Crystal  Case  Functional  Remark  Relative energy (polar Pca2_1 film = 0) [meV per formula unit]
ZrO2 (T phase, P42/nmc symmetry)  epitaxially strained to the (101) plane of the polar phase at 0% biaxial strain, in its own lowest-energy orientation  r2SCAN+rVV10  this method missed its lab check  28.1
t-phase ZrO2 (P42/nmc) with 6.25% Er (cation-site basis) and 1.56% compensating O vacancies (O-site basis)  Zr30Er2O63 SQS supercell, one configuration, matched to the polar phase's (111) plane at -2% biaxial strain, own lowest-energy orientation  DFT (LDA)  the same calculation in r2SCAN+rVV10 missed its lab check  -37.9